trigonal ScInI₆ (space group #162) / r²SCAN / bulk modulus 7 GPa